Calculated properties

According to r²SCAN, a neutral Ag vacancy in SrAgSi (space group P63/mmc) (24-atom cell) has an avg. 1NN radial relaxation around the defect (+ outward, − inward) of 0.155 Å and a largest atomic shift in the host crystal of 0.155 Å.

According to r²SCAN, neutral V_Cu in YCu3Al2 (space group P6/mmm, no. 191) (cell size N_atoms = 36) has an avg. 1NN radial relaxation around the defect (+ outward, − inward) of 0.011 Å and a largest atomic shift in the host crystal of 0.103 Å.

According to r²SCAN, a neutral Pd-on-In antisite in La2Pd2In (space group P4/mbm) (30-atom cell) has an avg. 1NN radial relaxation around the defect (+ outward, − inward) of 0.095 Å and a largest atomic shift in the host crystal of 0.185 Å.

At the r²SCAN+rVV10 level, neutral B_N in rhombohedral boron nitride (cell size N_atoms = 64) shows an avg. 1NN radial relaxation around the defect (+ outward, − inward) of 0.126 Å and a largest atomic shift in the host crystal of 0.320 Å.

At the r²SCAN level, neutral V_Sb (site 3 of 5) in ordered Ga0.4Al0.6P0.5Sb0.5 (space group P1, no. 1) (cell size N_atoms = 40) shows an avg. 1NN radial relaxation around the defect (+ outward, − inward) of -0.083 Å and a largest atomic shift in the host crystal of 0.465 Å.

According to PBEsol, neutral Rh_As in ordered RhNiAs0.5P0.5 (space group P4mm, no. 99) (cell size N_atoms = 24) has an avg. 1NN radial relaxation around the defect (+ outward, − inward) of 0.065 Å and a largest atomic shift in the host crystal of 0.103 Å.

At the r²SCAN level, neutral V_Cu (12-fold site) in AuCu2 (space group P6_3/mmc, no. 194) (cell size N_atoms = 36) (remark: doubtful: the result may have an error that comes from the set-up or the analysis) shows an avg. 1NN radial relaxation around the defect (+ outward, − inward) of -0.057 Å.

According to HSE06, neutral V_Te (site 1 of 4) in ordered GeS0.25Te0.75 (space group Cm, no. 8) (cell size N_atoms = 32) has an avg. 1NN radial relaxation around the defect (+ outward, − inward) of -0.349 Å and a largest atomic shift in the host crystal of 1.820 Å.